P63mc 4H-SiC with 6.25% O occupancy of the Si sublattice (3.0×10²¹ cm⁻³), r2SCAN cell dimensions of the dopant-free crystal, periodic neutral dopants, k site 4-fold coordinated by C, local point group m, spin-orbit effects excluded by HSE06 on r2SCAN geometries (remark: not checked against measurements; the structure may be peculiar to so small a cell; another form is close in energy, and other methods may prefer it) → calculated eigenvalue gap between occupied and empty bands of the doped system on the k-mesh used 2.781 eV
Nb4N3 [I4/mmm], migration of the magnesium interstitial by optB86b-vdW on r2SCAN geometries (remark: not checked against measurements) → in-plane migration barrier, (001) plane 2.50 eV, migration energy for three-dimensional diffusion 3.24 eV, solution energy at the highest saddle point, relative to bulk Mg 9.08 eV
reaction NiCp(NO)* → Ni(Cp)* + NO* on Ni/Si-terminated NiSi(111) precovered with 5.2 Cl per nm², surface cell area 1.16 nm² by rev-vdW-DF2 (remark: the layer rearranges into a higher form than its reference, and a lower one may exist; the search may have missed a lower arrangement of the layer) → breaking Ni-N bond distance at the TS 2.87 Å, imaginary frequency of the transition state (magnitude, rigid slab) 53 1/cm, net atomic Bader charges summed over the adsorbate in the transition state -2.02 e, ZPE(TS) − ZPE(reactant state) -0.01 eV
Pca2_1 Hf0.5Zr0.5O2:(Ga,Sc) with 3.12% Ga and 3.12% Sc on the cation sublattice and 1.56% charge-compensating V_O on the O sublattice, mechanically free, single Hf15Zr15GaScO63 SQS, monodomain, long axis as 1, polarization as 3, sign of P taken from the fluorite reference by HSE (remark: not checked against measurements) → elastic stiffness C11 340 GPa, elastic stiffness C22 400 GPa, elastic stiffness C33 402 GPa, elastic stiffness C23 130 GPa, elastic stiffness C13 99 GPa, elastic stiffness C12 131 GPa
N2O coadsorbed with EtCp on Ir(111) (EtCp preadsorbed at 1.9 nm⁻²), surface cell area 1.61 nm² by optB88-vdW//rev-vdW-DF2 (remark: the same calculation in rev-vdW-DF2 missed its lab check on clean surfaces; the clean surface's cell may differ in width) → adsorption energy relative to that on the clean surface (positive = destabilized) -0.31 eV
bare ZrN(100) following fluorine adsorption, 2.4 × 10¹⁴ cm⁻² F added, removal of one surface atom as ZrF(g), 0.84 nm² surface cell by RPBE//r2SCAN+rVV10 (remark: not checked against measurements; an upper bound) → energy required for removal at the least strongly held site found, any ligands being taken from the surface 7.32 eV
amorphous In-Zn-O with In:Zn = 1:3, O atom (bonded to 4 Zn; 3.47 Å from the defect) at interstitial H (charge -1; as H on metal; nearest metals Zn at 1.6 Å, Zn at 1.7 Å, Zn at 2.8 Å, Zn at 3.1 Å and Zn at 3.2 Å) by LAK on r2SCAN geometries (remark: such values missed their lab check; a learned potential made the glass; usually not the lowest form at this charge; includes a lasting rearrangement of the glass) → oxygen-17 quadrupolar coupling C_Q -2.14 MHz
reaction TiCpCl3(g) + 7 SiH3Cl(g) → TiSi2(s) + 5 SiCl2(g) + 5/2 C2H2(g) + 21/2 H2(g) by r2SCAN+rVV10//rev-vdW-DF2 (remark: this method missed its lab check, putting depositions too far uphill) → reaction energy without zero-point or thermal corrections 14.63 eV, reaction free energy at 200 °C with each gas at 1 bar 7.56 eV, reaction free energy at 300 °C with each gas at 1 bar 6.26 eV, reaction free energy at 400 °C with each gas at 1 bar 4.94 eV
Al(111) (clean surface), Cl atom (bonded to Al of the surface) of the adsorbed product of the step BCl3 → BCl2* + Cl*, at a coverage of 0.91/nm² by PBEsol ΔSCF on r2SCAN+rVV10 geometries (remark: not checked against measurements; the product may have lower forms) → Cl 2p3/2 binding energy shift relative to Cl bonded to B in gas-phase BCl3 (work function of the adsorbate-free surface added) -4.61 eV
ruthenium (Ru) [P6_3/mmc], (0001) cleavage through a layer of substitutional Os on Ru sites, 1 Os per 4 primitive in-plane unit cells (planar density 3.95 × 10¹⁴ cm⁻²), electrically neutral cell, fracture plane between layers initially 2.13 Å apart by r²SCAN → traction at a rigid opening displacement of 2.2 Å 7.58 GPa
bilayer of HfSSe (Se-Hf-S from the bottom) on GaSe midway between AbbA BcA and AbbA CaB stacking, atomic planes listed from the bottom, A/B/C for anions, layers strained to share one in-plane unit cell by HSE06-D3(BJ) on r2SCAN+rVV10 geometries (remark: not checked against measurements; sensitive to the layer spacing, which this method didn't relax) → total-energy difference E_tot − E_tot(AbbA BcA) 27.51 meV per unit cell
oxygen vacancy close to the Ge(001)–GeO2 interface in structural model 2, 1.5 Å into the Ge from interface 1, total charge +1, reaction: Ge-H-Ge → Ge-Ge + H on a nearby anion by r²SCAN (remark: one path at one site in one model; the products have a lower arrangement; only H's modes are counted; not checked against measurements) → ΔE_ZPE‡ (forward, H) -0.067 eV, ΔE_ZPE‡ (forward, D) -0.048 eV, zero-point vibrational energy correction to the reverse activation barrier, ordinary hydrogen (¹H) -0.185 eV, zero-point correction to the reverse barrier with deuterium -0.131 eV, ΔE_ZPE (reaction, H) 0.118 eV, zero-point vibrational energy (ZPVE) correction to the energy of reaction, deuterium case 0.083 eV
F-doped Σ17(530)[001] symmetric tilt grain boundary in bcc Mo, interstitial occupancy, solute areal density of 1.15×10¹⁴ cm⁻² by PBEsol + Landauer transport (remark: the same calculation in r2SCAN missed its lab check on pure metals' clean boundaries; may not be converged) → ΔRA relative to the clean boundary 0.081 fΩ m², specific resistance (resistance × area) 0.892 fΩ m², average electron reflection coefficient 52.4 %, specific Landauer conductance (per unit area) 0.5877 ×10¹⁵ S/m²
AlI2 adsorbed on Al-terminated D023-ZrAl3(110) by RPBE//rev-vdW-DF2 (remark: the same calculation in rev-vdW-DF2 missed its lab check; some starts fell apart, so it may be short-lived) → formation energy E_f with respect to solid aluminum and gaseous HI and H2 -2.92 eV
Si on C's site near the interface of nitrided SiO2 on the polar faces of 4H-SiC, 3.1 Å into the 4H-SiC from interface 2, the C face, (000-1), of 4H-SiC against nitrided SiO2, at a site bonded to 4 Si by HSE (remark: one site in one model; not converged with the cell's size; this method missed its lab check; includes rebonding) → E_opt(+1 → 0) above EV of 4H-SiC 1.85 eV, E_relax after vertical transition (+1 → 0) 1.45 eV, E_opt(0 → +1) above EV of 4H-SiC 0.02 eV, E_relax after vertical transition (0 → +1) 0.38 eV, ΔQ (+1/0) 8.4 amu^½ Å
amorphous Ga2O3, Ga atom (bonded to 4 O; 3.37 Å from the defect) at an O vacancy holding two H (charge +2; as one H on metal and a hydroxyl; the missing O was bonded to 3 Ga; nearest metals Ga at 1.7 Å, Ga at 2.1 Å, Ga at 2.9 Å, Ga at 3.3 Å and Ga at 3.4 Å) by LAK on r2SCAN geometries (remark: such values missed their lab check; a learned potential made the glass) → gallium-71 quadrupolar coupling C_Q 21.4 MHz
Si2H6 on Co/Si-terminated CoSi(100) with 4.3 preadsorbed PF3 per nm², surface cell area 1.17 nm² by optB88-vdW//rev-vdW-DF2 (remark: the same calculation in rev-vdW-DF2 missed its lab check on clean surfaces; an adsorbed state may be short-lived; it may split as it lands) → adsorption energy relative to that on the clean surface (positive = destabilized) 0.88 eV
zeta-niobium pentoxide, fluorine interstitial defect (F_i) by r2SCAN with HSE06 band edges (remark: a lower state may be missing; a charge may not be stable; the host's gap is unsure; the carriers probably lie mostly on the host's atoms; the guest may have taken a host atom's site) → E(+4/+3) - E_VBM 1.16 eV, E_CBM - E(+4/+3) 2.90 eV, E(+3/+2) - E_VBM 1.16 eV, E_CBM - E(+3/+2) 2.90 eV
cubic zinc-blende GaN with 8.33% of the cations substituted by Li and 8.33% by P, no applied stress, one SQS realization with cell contents Ga40Li4P4N48 by LDA (remark: not checked against measurements) → lattice parameter a 4.420 Å
In at an Cu site in a-Cu50Ta50, averaged over the different sites by PBEsol on r2SCAN geometries (remark: the same calculation in r2SCAN missed its lab check; a learned potential made the glass; only 1 site gave a value; sites were chosen for an easy hop of the host's atom) → activation energy of the vacancy hop relative to that of Cu itself (difference in barriers minus vacancy binding) -0.21 eV
wurtzite AlN with Mg on 25% of the cation sites and Zr on 25% of the cation sites, with the dopants confined to every second basal plane, stress-free, Al24Mg12Zr12N48 cell by HSE (remark: the same calculation in r2SCAN+rVV10 missed its lab check) → high-frequency dielectric constant perpendicular to the c axis 5.08, electronic dielectric constant along [0001] 5.23
reaction of Nb(NH2)F4 with NH3 to form Nb(NH2)2F3 and HF in the gas phase by ωB97M-V//ωB97X-D3(BJ) (remark: this method missed its lab check on activation energies; the saddle lies below the separated products) → activation enthalpy ΔH‡ at 298 K for the singlet pathway from isolated reactants 54.7 kJ mol⁻¹
θ-alumina, magnesium–magnesium complex (Mg_Al–Mg_Al), charge 0, spin 1, on the Al site with 6 O at a mean 1.93 Å and the Al site with 6 O at a mean 1.93 Å, about Ci symmetry, nucleus: O with 3 Al at 1.77 to 1.88 Å, 2.61 Å from the atom with the most spin, mean of 2 alike by HSE → l = 1 component of the spin population in the atom's PAW sphere 0.050 electrons
bixbyite In2O3 [Ia-3], Zn on In's site next to interstitial H, on the In site with 6 O neighbours at a mean 2.19 Å, net spin 1 μB at charge +1 and 0 μB at charge 0, in a metastable form at charge +1 by HISS → ΔQ (+1/0) 3.46 amu^½ Å, largest atomic displacement between the +1 and 0 charge states 0.30 Å
HfO2(-111) (monoclinic, clean surface), band of the symmetric N-C stretch of CH3 bonded to N (the lower in wavenumber of 2 such; one mode per cell) at the reacting site after the step SiMe2(NMe2)2 → SiMe2(NMe2)* + NMe2*, cell area 1.3 nm² by r2SCAN+rVV10 (remark: the product may have lower forms) → mean bond length ⟨r⟩ of the stretching bonds 1.478 Å, axial component of the bond's Cartesian interatomic force constant 17.5 eV/Å², portion of the band attributable to the stated motion 59 %
initially pristine α-MoO3(010) with HCl adsorbed at 0.8 nm⁻², reaction HCl(g) → HCl(surface, split or whole), 1.29 nm² surface cell by rev-vdW-DF2//r2SCAN+rVV10 (remark: not checked against measurements; the slab may be too thin) → mean energy change of the reaction on going from zero to this coverage -0.14 eV
amorphous In-Ga-Zn-O (In:Ga:Zn = 5:1:6), O atom (bonded to 2 In and 1 Zn; 3.85 Å from the defect) at an O vacancy holding one H (charge -1; as H on metal; the missing O was bonded to 3 In and 1 Zn; nearest metals Zn at 1.7 Å, In at 1.9 Å, In at 2.7 Å, Zn at 3.1 Å and In at 3.2 Å) by HSE06 on r2SCAN geometries (remark: such values missed their lab check; a learned potential made the glass; metals trap two of the electrons, and in HSE06 such forms are almost never as stable as charge +1) → oxygen-17 quadrupolar coupling C_Q 4.73 MHz
zinc-blende ZnS(110) with mixed molecular and dissociated H2S, one per top Zn, one third as SH and H, surface S atom (bonded to H and Zn, and to O of the adsorbate; donating an H bond to S; 0.2 Å below the adsorbate-free surface's top heavy atom) beside reacted atomic O (turned into OH (with H from the slab, on S)), at a coverage of 0.82/nm² by r2SCAN on r2SCAN+rVV10 geometries (remark: the surface is metastable, as it has a lower form; other products may be lower; less sure, as electrons probably drifted into a level that the hole pulls down) → Bader charge on core-ionised S, counting the hole's positive charge 0.32 e
gaseous RuHCl, name: chlorohydridoruthenium by G0W0@ωB97X-D3(BJ)//ωB97X-D3(BJ) (remark: not checked against measurements; a ground state's spin is unsure) → EB of occupied level 7 (numbered from the HOMO, degenerate levels grouped) 11.8 eV, EB of occupied level 8 (numbered from the HOMO, degenerate levels grouped) 12.6 eV, EB of occupied level 9 (numbered from the HOMO, degenerate levels grouped) 13.2 eV, EB of occupied level 10 (numbered from the HOMO, degenerate levels grouped) 13.4 eV, EB of occupied level 11 (numbered from the HOMO, degenerate levels grouped) 14.6 eV, EB of occupied level 12 (numbered from the HOMO, degenerate levels grouped) 24.3 eV
the reaction CH3NH* → CH3N* + H* on Al-terminated NiAl(100) by rev-vdW-DF2 (remark: this method missed its lab check) → barrier height from the adsorbed reactant to the transition state 1.17 eV
inward migration of N at the Al3Ti(110) surface with Al termination, 1.4 × 10¹⁴ N atoms/cm², migration from the most favorable site no deeper than 2.15 Å to the most favorable one 2.15–5 Å deep by RPBE + harmonic transition-state theory on rescaled rev-vdW-DF2 geometries and vibrations (remark: not checked against measurements) → rate constant at 200 °C expressed as log₁₀(k/s⁻¹) -2.7, rate constant at 300 °C expressed as log₁₀(k/s⁻¹) 0.0, rate constant at 400 °C expressed as log₁₀(k/s⁻¹) 1.9
C on Hf's site near the interface of monoclinic HfO2(001) on amorphous SiO2, site bonded to 7 O atoms, 0.4 Å on the monoclinic HfO2 side of interface 2 by HISS (remark: one site in one model; shallow levels aren't counted; includes a wider rearrangement of the stack; its depth differs with its charge) → lowest-formation-energy charge state at the VBM of monoclinic HfO2 2 e, stable q for EF = CBM of monoclinic HfO2 -2 e